Computed values

According to r2SCAN+rVV10, trifluoroacetylacetone (enol) adsorbed on bare Mo(110) (molecularly adsorbed at 0.89 per nm²) has a min. d(O–Mo), adsorbate O to surface Mo of 2.10 Å, a min. d(C–Mo), adsorbate C to surface Mo of 2.16 Å, a largest Δr(C–O) upon adsorption of 0.162 Å, a largest change in d(C–C) from the free to the adsorbed molecule of 0.108 Å and a largest Δr(O–H) upon adsorption of -0.057 Å. At the rev-vdW-DF2 level, COOH adsorbed on the Mo/N-terminated (001) surface of β-Mo2N shows a minimum bond length from adsorbed-species oxygen to surface molybdenum of 2.19 Å, a minimum bond length from adsorbed-species carbon to surface molybdenum of 2.10 Å, a maximum O–C bond distance in the adsorbate of 1.45 Å and an oxygen–hydrogen bond length in the adsorbate of 0.99 Å.